First-principles data

rhombohedral Ti8C4N (R-3m, #166) by r²SCAN => γ (most stable face and termination, C-rich limit) 2.01 J/m2, work function of the most stable termination of the lowest-energy surface in the C-rich limit 3.69 eV
Nb3AlC2 (P63/mmc) by r²SCAN => γ (most stable face and termination, C-rich limit) 2.15 J/m2, work function of the most stable termination of the lowest-energy surface in the C-rich limit 3.95 eV